Computed values

compound & space group & functional & result \\
\hline
MgAg2Ga4 intermetallic & Imm2 & r2SCAN & nearest neighbours (Ga–Ga) 2.56 Å; nearest neighbours (Ag–Ag) 2.73 Å; nearest neighbours (Mg–Ag) 2.83 Å \\
scandium zirconium silicide Sc3ZrSi8 & Pmm2 & r2SCAN & mean Bader basin volume (Sc) 10.6 Å³; mean Bader basin volume (Zr) 13.8 Å³; mean Bader basin volume (Si) 19.5 Å³ \\
Sc12ZrIn3 & P4/mmm & r2SCAN & magnetisation 0.15 T; spin polarisation at Fermi level 46 % \\
Nb3V2W2 intermetallic & C2/m & r2SCAN & interband ε2 (0.5 eV) 119; interband ε2 (0.75 eV) 45; interband ε2 (1 eV) 28; interband ε2 (1.25 eV) 23; interband ε2 (1.5 eV) 24; interband ε2 (2 eV) 25 \\